Simulation summary

Compound & Symmetry & Case & Functional & Result \\
\hline
hexagonal Sr2Pd3Ag & P6_3/mmc & - & a learned potential, at 300 K with vibrations, on a structure that the potential relaxed and DFT didn't & volume at 300 K with vibrations by a learned potential 20.87 Å³ per atom \\
cubic PaNiIn & F-43m & temperature: 300 & Boltzmann equation in PET-OMat (on a structure that the potential relaxed and DFT didn't) & mean lattice thermal conductivity at 300 K by the Boltzmann equation in a learned potential 6.60 W/(m K); lattice thermal conductivity in its best direction at 300 K by the Boltzmann equation in a learned potential 6.60 W/(m K); lattice thermal conductivity in its worst direction at 300 K by the Boltzmann equation in a learned potential 6.60 W/(m K); ratio of the best direction's lattice thermal conductivity to the worst's at 300 K by the Boltzmann equation in a learned potential 1.00; mean lattice thermal conductivity with one isotope of each element at 300 K by the Boltzmann equation in a learned potential 6.70 W/(m K); mean width of the phonons, as a share of their frequency, at 300 K by the Boltzmann equation in a learned potential 1.2 % \\
CsB(OH)4 & P4212 & - & r2SCAN & volume 10.9 Å³ per atom \\
cubic Li2CuAs & F-43m & - & r2SCAN, of the electrons alone, at long wavelengths & birefringence 0.000; refractive index 3.614 \\